Crystal & Case & Theory & Remark & Result \\
\hline
a-InGaZnO$_4$ (low density, 5.53 g/cc) & O atom (bonded to 2 Ga and 1 Zn at 1.83 to 1.99 Å), quenched sample no. 4, free of defects & HSE06 on r2SCAN geometries & such values missed their lab check; a learned potential made the glass & nuclear quadrupole coupling constant C_Q of ¹⁷O 5.85 MHz \\
amorphous SiO2 with 4.1 OH per nm² & N,N-dimethylaniline adsorbed, 1.45 nm² cell, gas at 10 Pa & transition-state theory on HSE06-D3(BJ)//r2SCAN+rVV10 & not checked against measurements; one patch of a glass that a learned potential made; the slab has a lower form & log₁₀ of the equilibrium fractional surface coverage of the undissociated molecule at 250 °C, reactions excluded -2.9 \\